Computed values

a-InGaO (In:Ga = 2:1), O atom (bonded to 3 In and 1 Ga; 3.59 Å from the defect) at interstitial H (charge +1; as a hydroxyl; nearest metals In at 2.6 Å, In at 2.6 Å, In at 2.9 Å, In at 3.2 Å and Ga at 3.4 Å) by r²SCAN (remark: not checked against measurements; a learned potential made the glass; without the cell's charged background, about 0.2 eV higher per unit of positive charge; with the core hole its sign may differ) => initial-state oxygen 1s core-electron binding energy minus its mean value in the film without defects 0.11 eV, O 1s binding energy shift in the initial-state approximation, relative to the same atom without the defect 0.03 eV